Simulation summary

| Formula | Case | Theory | Mass density [g/cm³] | Effective polar phonon frequency [1/cm] |
|---|---|---|---|---|
| Ba-doped monoclinic ZrO₂ (P21/c) with Ba on 6.25% of cation sites and charge-compensating vacancies on 3.12% of O sites | zero pressure, one Zr₃₀Ba₂O₆₂ SQS | r2SCAN+rVV10 | 5.865 | 333 |
| polar orthorhombic (Pca21) HfO₂ with Y on 6.25% of the cation sites and compensating vacancies on 1.56% of the O sites | film orientation (001), +3% biaxial strain, Hf₃₀Y₂O₆₃ simulation cell, one quasi-random structure | r2SCAN+rVV10 | 9.708 | 266 |